amorphous InGaZnO₄, In atom (with a share of the trapped electrons; neighbours O at 2.18, 2.19, 2.21, 2.24 and 2.40 Å; nearest metal In at 2.81 Å; 5.38 Å from the defect) at interstitial H (charge -1; as a hydroxyl; nearest metals Zn at 2.2 Å, Zn at 2.3 Å, Ga at 2.4 Å, In at 2.7 Å and In at 3.0 Å) by HSE06 ΔSCF on r2SCAN geometries (remark: not checked against measurements; a learned potential made the glass; it may ionize in a larger cell; metals trap two of the electrons, and in HSE06 such forms are almost never as stable as charge +1; includes a lasting rearrangement of the glass; without the cell's charged background, about 0.2 eV higher per unit of positive charge) → XPS chemical shift ΔEb of the In 3d level relative to its mean in the defect-free film -0.64 eV